{"compound": "ordered Mg₀.₂₅Cd₀.₇₅S", "space_group": "P-43m", "method": "r2SCAN+rVV10", "modulus of rigidity (G) [GPa]": 17, "Young's modulus [GPa]": 47}
{"compound": "orthorhombic CaZrO3", "space_group": "Pnma", "method": "HSE06", "theoretical band gap [eV]": 5.64}
{"compound": "Mn₂V₃O₈", "space_group": "C2/m", "method": "r²SCAN", "modulus of rigidity (G) [GPa]": 52, "Young's modulus [GPa]": 141}
{"compound": "iron monostannide", "space_group": "P4/mmm", "method": "r²SCAN", "net magnetic moment μ [μ_B/atom]": 0.00}
{"compound": "C2N2", "space_group": "Pbca", "method": "r²SCAN", "net magnetic moment μ [μ_B/atom]": 0.00}
{"compound": "YPt₂Si", "space_group": "Pnma", "method": "r²SCAN", "net magnetic moment μ [μ_B/atom]": 0.00}
{"compound": "Sc₄Ni₃Sn₄", "space_group": "R3", "method": "r²SCAN", "atomic volume [Å³/atom]": 20.6}
{"compound": "Ca4AsI5", "space_group": "C2/m", "method": "AFQMC on cohesion (with the RPA's size correction)", "cohesive energy from auxiliary-field quantum Monte Carlo [eV per atom]": 3.52, "relative correlation contribution to the cohesive energy [%]": 30}